DFT results

Crystal  Symmetry  System  Method  Remark  Result
*CH3CH2OH → *CH3CH2O + *H on CO*-precovered Rh(111), 9.9 CO* nm⁻²  -  slab area 1.01 × 10⁻¹⁴ cm² per cell  harmonic transition-state theory on optB88-vdW//rev-vdW-DF2  the same calculation in rev-vdW-DF2 missed its lab check on clean surfaces' barriers  log10 of the forward rate constant in s⁻¹ at 200 °C 1.2; log10 of the forward rate constant in s⁻¹ at 300 °C 3.3; log10 of the forward rate constant in s⁻¹ at 400 °C 4.8; log10 of the site-normalized backward rate constant in s⁻¹ at unit coverages, 300 °C 6.6; log10 of the reactive sticking probability at 300 °C, assuming no blocking by the layer -7.3
Σ15 (5-12)[11-2] symmetric tilt grain boundary in CsCl-type NiAl  -  -  GGA-PBEsol  not checked against measurements  excess energy of the grain boundary per unit area 1.171 J/m2
alpha-alumina  -  magnesium incorporated on the aluminum sublattice adjacent to an aluminum vacancy, charge -1, spin 1/2, about C1 symmetry, nucleus: Al with 6 O at 1.85 to 1.96 Å, 3.98 Å from the atom with the most spin  HSE  the ground state is unsure; the isotropic part lacks core polarization  ²⁷Al isotropic hyperfine coupling constant 5.35 MHz; ²⁷Al anisotropic hyperfine constant b (A∥ = a + 2b) 1.93 MHz
gas-phase reaction SbMe2Et → SbMe2 + Et  -  -  r2SCAN-D4//PBE0-D3(BJ)  -  BDE at 298 K 209.9 kJ/mol
electron-induced dipolar dissociation of gaseous AsClBr into Cl⁻ and AsBr⁺  -  -  B2GP-PLYP-D3(BJ)//ωB97X-D3(BJ)  not checked against measurements  0 K thermochemical threshold energy 8.26 eV
hydroxylated monoclinic HfO2(-111) with terminal OH, bridging OH and H2O densities of 2.3, 2.3 and 2.3 nm⁻² respectively  -  band of the bend of OH bonded to two Hf (mixed with the wag of OH2 bonded to Hf; bend of OH bonded to Hf; the lower in wavenumber of 2 such; 5 modes per cell), computational cell 1.3 nm² in area  r2SCAN+rVV10  not checked against measurements  infrared band strength per cell for out-of-plane polarisation 320 km/mol
H/Pd(111) with 11.4 H atoms nm⁻² adsorbed on the originally clean surface  -  periodic surface cell, 0.79 nm² in area  rev-vdW-DF2//r2SCAN+rVV10  r2SCAN+rVV10 missed its lab check on level shifts; r2SCAN+rVV10's magnetism here may be an artefact  Φ 5.59 eV; change in work function from the unmodified surface 0.09 eV
solution-phase equilibrium C2H2N3⁻ + [Zn(H2O)6]²⁺ ⇌ [Zn(C2H2N3)(H2O)5]⁺ + H2O (solvent: water)  -  ligand, in any protonation state: 1,2,4-triazole  LC-ωPBE-D3(BJ)/SMD//B3LYP-D4 with no outer waters  the same calculation in ωB97M-V/SMD missed its lab check; the method's mean absolute error on like measurements is 8.8 log units  base-10 logarithm of the binding constant K at 25 °C 9.8
TiSi  Pnma  interstitial P  GGA-PBEsol  not checked against measurements  formation energy relative to the most stable P site in the extreme Ti-rich limit, where a native defect has zero formation energy 5.43 eV; formation energy relative to the most stable P site in the extreme Si-rich limit, where a native defect has zero formation energy 2.10 eV; formation energy relative to the most stable P site, at the midpoint of the chemical potential range 3.76 eV
the aqueous oxidation of the Si-Si bond of SiH2(OH)-SiH2OH (a cluster model of silicon) by HO2⁻  -  3 further explicit waters, etchant at 1 mol/L, multistep oxidation  r2SCAN-D4/SMD//B3LYP-D4  this method missed its lab check; the change with temperature is unreliable  log10 of the reaction rate per bond in 1/s from the Eyring equation at 80 °C with 1 M etchant 8.3
(CH3)3CNH2 adsorbed on Mo/Si-terminated tetragonal MoSi2(110)  -  -  detailed balance with unit sticking on r2SCAN+rVV10//rev-vdW-DF2  the same calculation in rev-vdW-DF2 missed its lab check on binding energies  log10 of the thermal desorption rate constant k_des in s⁻¹ at 200 °C 2.9; log10 of the thermal desorption rate constant k_des in s⁻¹ at 300 °C 5.3; log10 of the thermal desorption rate constant k_des in s⁻¹ at 400 °C 7.0
tetragonal (P42/nmc) ZrO2 with uncompensated O vacancies on 1.56% of the O sites  -  epitaxially constrained to the polar phase's 0% biaxially strained (001) plane, in its own most stable orientation, Zr32O63 cell  HSE06 on r2SCAN+rVV10 geometries  not checked against measurements  calculated E_g (counting any defect levels) 2.27 eV
zinc blende gallium antimonide  F-43m, no. 216  boron interstitial  DD-RSH-CAM  a lower state may be missing; this method missed its lab check  minimum stable charge q_min -1 e
a shorted capacitor of polar (Pca21) Hf0.5Zr0.5O2 (001) between Ti-ended TiN(111) electrodes  -  8 cation planes thick, ordered alloy, at -1% biaxial strain, rock-salt TiN strained to fit the film, abrupt single-domain model, polarization counted from cubic fluorite  r2SCAN+rVV10  this method missed its lab check; includes any change in the interface's bonding  electron barrier change ΔΦ_n upon polarization switching (away from the electrode minus toward it) 0.12 eV; electron barrier for polarization away from the electrode minus that for polarization toward it, with the difference scaled to a thick film 0.12 eV; λ_eff of the electrode/film interface 0.009 Å
TiO2 with a rutile-type crystal structure  -  (101) film strained 25% of the way to the lattice of RhO2, space group P21/c, the ideal rutile cell's axes  PBEsol on r2SCAN+rVV10 geometries  not checked against measurements  ⟨Z*_aa⟩ of Ti 6.35 e; avg. Ti Born effective charge (BEC, bb component) 6.28 e; avg. Ti Born effective charge (BEC, cc component) 7.64 e; ⟨Z*_aa⟩ of O -3.17 e; avg. O Born effective charge (BEC, bb component) -3.14 e; avg. O Born effective charge (BEC, cc component) -3.82 e
F substituting for O at the 180° domain wall on (010) in ferroelectric orthorhombic (Pca2_1) HfO2  -  3-coordinate O site, defect at (0.25, 0.75, 0.25) of the nonpolar prototype cell, charge state +1, one per 53 Å² of a wall that preserves the tetragonal pattern and polar-layer registry  r2SCAN+rVV10  not checked against measurements; uncorrected for its images' field, which can attract the wall  trapping energy of the defect at the domain wall, positive if attractive -0.003 eV; absolute value of the defect energy difference between the two domains 0.008 eV
zinc blende silicon carbide  -  vanadium incorporated on the carbon sublattice, defect charge +3, off-center V resembling an interstitial next to a vacancy, scattering by free carriers excluded, 1e20 defects per cm³  HSE06 (partly with r2SCAN force constants) + T-matrix and Boltzmann transport  the same calculation in r2SCAN missed its lab check on dopants that give free carriers; the defect's scattering is probably a little low; may not be converged in the phonon mesh  κ_ph at 300 K for a 20 nm phonon-boundary scattering length 24.9 W/m-K; κ_ph at 300 K for a 100 nm phonon-boundary scattering length 46.0 W/m-K; κ_ph at 300 K for a 1000 nm phonon-boundary scattering length 71.8 W/m-K
gaseous InMe3(NH3)  -  name: amminetrimethylindium  ωB97X-D3(BJ)  -  vibrational zero-point energy 3.900 eV
the aqueous cleavage of the Si-N bond of SiH(OH)2-NHSiH3 (a cluster model of silicon nitride) by acid hydrolysis with H3O⁺  -  3 further explicit waters, etchant at 1 mol/L, associative path  DLPNO-CCSD(T)/CBS//B3LYP-D4 plus ωB97M-V/SMD solvation  this method missed its lab check; the vibrations don't confirm a saddle; ωB97M-V's Si-N barriers are far below those from measured etch rates  Gibbs energy of activation at 25 °C taken as the largest increase from the reactants or any preceding minimum 40.6 kJ/mol; log10 of the reaction rate per bond in 1/s from the Eyring equation at 25 °C with 1 M etchant 5.7
β-silicon nitride  P6_3/m, no. 176  niobium incorporated on the silicon sublattice, defect charge of +1  HSE  its small supercell probably lowers the symmetry  on-site IFC of Nb (softest axis) 33.4 eV/Å²; on-site IFC of Nb (intermediate axis) 41.1 eV/Å²; Nb self-force constant along the stiffest principal axis 49.7 eV/Å²
aqueous cleavage of the Zn-O bond of Zn(OH)(H2O)2-OIn(OH)2(H2O) (a cluster model of an oxide of In, Ga, Zn or Sn, such as IGZO or ITO) by oxalic acid  -  3 additional explicit water molecules, 1 M etchant, pathway in which the metal first binds the incoming group  LC-ωPBE-D3(BJ)/SMD//B3LYP-D4  this method missed its lab check; rough, as its top isn't a saddle; the metal has fewer neighbors than in many solids, so may react far more easily than its film; the metal may hold too few waters; ωB97M-V's barriers on metals are below measured ones; forms with a further bridge, which can be much lower, were left out  Gibbs energy of activation at 25 °C taken as the largest increase from the reactants or any preceding minimum 36.5 kJ/mol; log10 of the reaction rate per bond in 1/s from the Eyring equation at 25 °C with 1 M etchant 6.4
the gas-phase reaction GaMe2(StBu) → GaMe2 + StBu  -  -  ωB97M-V//PBE0-D3(BJ)  not checked against measurements  BDE at 298 K 350.2 kJ/mol; reaction Gibbs energy, Δ_rG, at T = 298 K and p = 1 bar 297 kJ/mol; reaction Gibbs energy, Δ_rG, at T = 500 K and p = 1 bar 259 kJ/mol; reaction Gibbs energy, Δ_rG, at T = 700 K and p = 1 bar 221 kJ/mol
gaseous SMe  -  name: methanethiyl radical  ωB97M-V without VV10//ωB97X-D3(BJ)  -  dipole moment 1.65 D
elementary step CHCC* + * → CH* + C2* on Al-terminated Al3Ta(110)  -  -  harmonic transition-state theory on RPBE//rev-vdW-DF2  -  log10 of the forward rate constant in s⁻¹ at 200 °C -8.1; log10 of the forward rate constant in s⁻¹ at 300 °C -4.4; log10 of the forward rate constant in s⁻¹ at 400 °C -1.7; log10 of the site-normalized backward rate constant in s⁻¹ at unit coverages, 300 °C 7.4